With a learned potential, on a structure that the potential relaxed and DFT didn't, we obtain for ScInMoO6 in Pbcn a MLIP-relaxed volume (no DFT relaxation) of 11.61 Å³ per atom, an energy of formation ΔEf from a machine-learned interatomic potential at the geometry optimized with that potential rather than DFT of -2.481 eV atom⁻¹ and a MLIP energy above competing phases (MLIP-relaxed structure, no DFT relaxation) of 50 meV atom⁻¹. With a learned potential, on a structure that the potential relaxed and DFT didn't, we obtain for SrHo2PdO5 in Pnma a MLIP-relaxed volume (no DFT relaxation) of 13.77 Å³ per atom, an energy of formation ΔEf from a machine-learned interatomic potential at the geometry optimized with that potential rather than DFT of -2.986 eV atom⁻¹ and a MLIP energy above competing phases (MLIP-relaxed structure, no DFT relaxation) of 57 meV atom⁻¹. With a learned potential, on a structure that the potential relaxed and DFT didn't, we obtain for Ge2Sb3Te4 in P-3m1 a MLIP-relaxed volume (no DFT relaxation) of 28.16 Å³ per atom, an energy of formation ΔEf from a machine-learned interatomic potential at the geometry optimized with that potential rather than DFT of -0.016 eV atom⁻¹ and a MLIP energy above competing phases (MLIP-relaxed structure, no DFT relaxation) of 78 meV atom⁻¹. Calculations on HfW3 in Fm-3m with a learned potential, on a structure that the potential relaxed and DFT didn't yield a MLIP-relaxed volume (no DFT relaxation) of 16.77 Å³ per atom, an energy of formation ΔEf from a machine-learned interatomic potential at the geometry optimized with that potential rather than DFT of 0.065 eV atom⁻¹ and a MLIP energy above competing phases (MLIP-relaxed structure, no DFT relaxation) of 169 meV atom⁻¹.